{"compound": "Ru4VTi3", "space_group": "Pmmm", "method": "r2SCAN", "volume [A^3/atom]": 14}
{"compound": "CsRb2MnH6", "space_group": "Fm-3m", "method": "r2SCAN", "volume [A^3/atom]": 18}
{"compound": "Ba3Ge2Bi3", "space_group": "C2/m", "method": "r²SCAN+rVV10", "reflectance at a wavelength of 450 nm [%]": 45, "reflectance at a wavelength of 550 nm [%]": 41, "reflectance at a wavelength of 633 nm [%]": 43, "reflectance at a wavelength of 650 nm [%]": 44}
{"compound": "Ba2EuNbO6", "space_group": "C2/c", "method": "r²SCAN shifted to the HSE06 gap", "refractive index n (λ → ∞)": 1.97, "optical dielectric constant": 3.89, "RI at 589 nm": 2.01, "birefringence in the long-wavelength limit": 0.011, "birefringence at 589 nm": 0.012, "Vd": 34}
{"compound": "TiP2S6", "space_group": "Fdd2", "method": "r²SCAN+rVV10", "bulk/shear modulus ratio": 2.32, "longitudinal acoustic velocity [km/s]": 3.29, "transverse speed of sound [km/s]": 1.72, "average sound velocity [km/s]": 1.93, "T_Debye [K]": 197, "κL,min [W/m-K]": 0.44}
{"compound": "BaN2H6S2", "space_group": "P-1", "method": "r²SCAN+rVV10", "mdh* [m_e]": 4.6, "hole effective density of states (Nv) at 300 K [per cm³]": 2.5e+20, "energy spacing of the two uppermost valence bands [eV]": 0.30}
{"compound": "Ag2Pd9Sb", "space_group": "P4/mmm", "method": "r2SCAN", "Sb 5p orbital occupancy per atom": 3.0, "occupied Sb 5p band centre relative to EF [eV]": -4.99}
{"compound": "SnPt3Sr3", "space_group": "Cmcm", "method": "r2SCAN", "interband contribution to ε2 at 0.5 eV": 69, "interband contribution to ε2 at 0.75 eV": 31, "interband contribution to ε2 at 1 eV": 25, "interband contribution to ε2 at 1.25 eV": 16, "interband contribution to ε2 at 1.5 eV": 14, "interband contribution to ε2 at 2 eV": 12}
{"compound": "LiAcC2O6", "space_group": "C2/c", "method": "r2SCAN", "C–O nearest-neighbor distance [Å]": 1.27, "Li–O nearest-neighbor distance [Å]": 1.88, "Ac–O nearest-neighbor distance [Å]": 2.60}
{"compound": "Y2Ni3CuGe4", "space_group": "P-4m2", "method": "r2SCAN", "ħω_p [eV]": 5.11, "root mean square (RMS) electron velocity on the Fermi surface [×10⁵ m/s]": 6.42, "electrical resistivity times electron MFP [×10⁻¹⁶ Ω m²]": 12.4, "lowest free-carrier plasma energy [eV]": 4.31, "plasma frequency along the direction where it is highest [eV]": 5.47, "ρ × λ (best axis) [×10⁻¹⁶ Ω m²]": 10.7}
{"compound": "Al3Zr3C5", "space_group": "P63/mmc", "method": "r2SCAN", "luminous transmittance of a 10 nm thick film [%]": 55, "width of the photon-energy range with hyperbolic dispersion [eV]": 0.73, "mean ε2 over 800–2500 nm (interband only, no Drude term)": 3.6}
{"compound": "GeV4Te4S4", "space_group": "F-43m", "method": "r2SCAN", "energy separation to the next valence band of the same spin [eV]": 0.01}
{"compound": "URb5S5", "space_group": "C2/m", "method": "r²SCAN+rVV10", "U–S nearest-neighbor distance [Å]": 2.58, "Rb–S nearest-neighbor distance [Å]": 3.11}
{"compound": "thiospinel Rh2CoS4", "space_group": "Fd-3m", "method": "r2SCAN", "energy separation to the next valence band of the same spin [eV]": 0.13}
{"compound": "CsPbCO3F", "space_group": "P-6m2", "method": "r2SCAN", "effective mass of electrons [m_e]": 0.65}
{"compound": "IrTh2I2", "space_group": "C2/m", "method": "r²SCAN+rVV10", "ħω_p [eV]": 2.32, "root mean square (RMS) electron velocity on the Fermi surface [×10⁵ m/s]": 3.60, "electrical resistivity times electron MFP [×10⁻¹⁶ Ω m²]": 33.6, "lowest free-carrier plasma energy [eV]": 0.54, "plasma frequency along the direction where it is highest [eV]": 3.12, "ρ × λ (best axis) [×10⁻¹⁶ Ω m²]": 18.4}
{"compound": "Ti2AlSn", "space_group": "P4/mmm", "method": "r2SCAN", "N(EF) including spin-orbit coupling [per eV per atom]": 0.59}
{"compound": "Cs4S2H2Se", "space_group": "I4/mmm", "method": "r²SCAN+rVV10", "absolute value of the nuclear quadrupole coupling constant of hydrogen [MHz]": 0.130, "highest-frequency H NQR line [MHz]": 0.097, "Vzz at the Se nucleus [×10²¹ V/m²]": 0.28, "Se quadrupolar asymmetry parameter ηQ": 0.00, "Vzz at the S nucleus [×10²¹ V/m²]": 17.8, "S quadrupolar asymmetry parameter ηQ": 0.00}
{"compound": "Ba2BiSb2", "space_group": "P4/mbm", "method": "r²SCAN+rVV10", "Sb–Sb nearest-neighbor distance [Å]": 2.96, "Bi–Sb nearest-neighbor distance [Å]": 3.36, "Ba–Sb nearest-neighbor distance [Å]": 3.48}
{"compound": "Cu2La2GeSi", "space_group": "P-6m2", "method": "r2SCAN", "ħω_p [eV]": 2.10, "root mean square (RMS) electron velocity on the Fermi surface [×10⁵ m/s]": 3.90, "electrical resistivity times electron MFP [×10⁻¹⁶ Ω m²]": 49.4, "lowest free-carrier plasma energy [eV]": 1.16, "plasma frequency along the direction where it is highest [eV]": 2.44, "ρ × λ (best axis) [×10⁻¹⁶ Ω m²]": 38.8}
{"compound": "Zn3Cu4Pt", "space_group": "Pmma", "method": "r2SCAN", "reflectance at a wavelength of 450 nm [%]": 58, "reflectance at a wavelength of 550 nm [%]": 70, "reflectance at a wavelength of 633 nm [%]": 79, "reflectance at a wavelength of 650 nm [%]": 80}
{"compound": "CsMgInCl6", "space_group": "P312", "method": "r²SCAN + spin-orbit coupling", "magnitude of the valence-band spin splitting [meV]": 6, "magnitude of the conduction-band spin splitting [meV]": 0.00}
{"compound": "In4Ag2Ba3", "space_group": "C2/m", "method": "r2SCAN", "Ba 5d PDOS at EF (states/eV/Ba atom)": 0.60, "Ag 4d PDOS at EF (states/eV/Ag atom)": 0.047, "In 5s PDOS at EF (states/eV/In atom)": 0.035, "In 5p PDOS at EF (states/eV/In atom)": 0.91}
{"compound": "SnCu3Pd4", "space_group": "P4/mmm", "system": "Mössbauer signal from 119Sn nuclei", "method": "r2SCAN", "isomer shift at Sn nuclei (CaSnO3 or SnO2 standard) [mm/s]": 1.42, "Sn quadrupole splitting [mm/s]": -0.20, "Vzz at the Sn nucleus [×10²¹ V/m²]": 2.37, "Sn quadrupolar asymmetry parameter ηQ": 0.00}
{"compound": "LiScIn2Br6", "space_group": "P21/c", "method": "r²SCAN+rVV10", "formation energy [eV/atom]": -1.4}
{"compound": "KSn2", "space_group": "P63/mmc", "method": "r2SCAN", "shear modulus of elasticity [GPa]": 16.4, "E-modulus [GPa]": 41.6, "Poisson's ratio": 0.27, "theoretical density [g cm⁻³]": 4.91, "inverse volume compressibility [GPa]": 30.2, "universal elastic anisotropy index": 0.01}
{"compound": "La3CTe", "space_group": "P21/m", "method": "r²SCAN+rVV10", "occupied Te 5s band centre relative to EF [eV]": -11.72, "Te 5p orbital occupancy per atom": 4.4, "occupied Te 5p band centre relative to EF [eV]": -3.51}
{"compound": "Hg2NaRb3H8", "space_group": "P-3m1", "method": "r²SCAN shifted to the HSE06 gap", "refractive index n (λ → ∞)": 1.82, "optical dielectric constant": 3.30, "RI at 589 nm": 1.88, "birefringence in the long-wavelength limit": 0.001, "birefringence at 589 nm": 0.004, "Vd": 19}
{"compound": "L12 LaPb3", "space_group": "Pm-3m", "method": "r2SCAN", "La 5d orbital occupancy per atom": 2.2, "occupied La 5d band centre relative to EF [eV]": -2.51, "La 4f orbital occupancy per atom": 0.2, "occupied La 4f band centre relative to EF [eV]": -1.06, "Pb 6s orbital occupancy per atom": 1.7, "occupied Pb 6s band centre relative to EF [eV]": -8.53}
{"compound": "Al3Cu2FeZr2Sc", "space_group": "Amm2", "method": "r2SCAN", "logarithmic volume derivative of the magnetic moment": 1.83, "inverse volume compressibility [GPa]": 116}
{"compound": "K2PaNbO6", "space_group": "P4mm", "method": "r2SCAN", "energy spacing of the two uppermost valence bands [eV]": 0.21}
{"compound": "Zr2CAs", "space_group": "P63/mmc", "method": "r2SCAN", "worst-axis ρ0λ [×10⁻¹⁶ Ω m²]": 37.9}